Simulation summary

Cu (Fm-3m), Al-B pair (Al on Cu's site and interstitial B), 108-site supercell, 2.15 Å apart, sharing 4 host neighbours, B beside 5 Cu by RPBE on rescaled r2SCAN geometries (remark: not checked against measurements; the lone B has another site of nearly the same energy) => pair binding energy (positive when binding is favorable) -0.209 eV